{"compound": "non-crystalline HfO2 with 6.7 surface OH groups per square nanometer", "system": "reaction O-[C3H9Si]* + LaCp3 → O-La(C5H5)2* + [C3H9Si]C5H5 (LaCp3 = tris(cyclopentadienyl)lanthanum) at a full inhibitor layer of (dimethylamino)trimethylsilane (bound by SiMe3(NMe2) + H* → SiC3H9* + C2H7N; 2.5 per nm²), less one molecule per cell,, 1.19 nm² surface unit cell", "method": "rev-vdW-DF2//r2SCAN+rVV10", "remark": "not checked against measurements; a spectator ligand has slipped on or left its metal; one patch of a glass that a learned potential made", "transition-state level, with the zero of energy at the separated reactants [eV]": 1.41, "transition-state energy relative to the adsorbed state [eV]": 2.50}
{"compound": "methylated a-SiO2 (SiOCH model) with 2.8 Si-CH3 and 1.4 OH per nm²", "system": "reaction O-[C3H9Si]* + Si(NCO)4 → O-Si(NCO)3* + [C3H9Si]NCO at a full inhibitor layer of (dimethylamino)trimethylsilane (bound by SiMe3(NMe2) + H* → SiC3H9* + C2H7N; 0.7 per nm²), 1.45 nm² surface unit cell", "method": "HSE06-D3(BJ)//r2SCAN+rVV10", "remark": "not checked against measurements; one patch of a glass that a learned potential made; the slab may have a lower form", "transition-state level, with the zero of energy at the separated reactants [eV]": 1.74, "transition-state energy relative to the adsorbed state [eV]": 2.59, "reaction energy before product desorption, relative to the separated reactants [eV]": -0.85, "ΔE_rxn (separated reactants → separated products) [eV]": -0.43}
{"compound": "bare W(110) surface", "system": "reaction C4H10N* + H2 → BuNH2 + H* at a full inhibitor layer of butylamine (bound by BuNH2 → C4H10N* + ½ H2; 6.1 per nm²), 1.48 nm² surface unit cell", "method": "optB88-vdW//r2SCAN+rVV10", "remark": "r2SCAN+rVV10 missed its lab check on layers' densities and losses; a higher saddle may lie on the way", "transition-state level, with the zero of energy at the separated reactants [eV]": 0.62, "largest step barrier relative to a minimum on the path [eV]": 1.83}
{"compound": "bare Ru(0001) surface", "system": "reaction [C6H6N]* + Hf(MeCp)2Me2 → Me* + [C6H6N]Hf(MeCp)2Me* (Hf(MeCp)2Me2 = dimethylbis(methylcyclopentadienyl)hafnium) at a full inhibitor layer of aniline (bound by aniline → C6H6N* + ½ H2; 1.9 per nm²), less one molecule per cell,, 1.57 nm² surface unit cell", "method": "optB88-vdW//r2SCAN+rVV10", "remark": "not checked against measurements; from a constrained structure, not a true saddle; the true top may be higher", "transition-state level, with the zero of energy at the separated reactants [eV]": -1.07}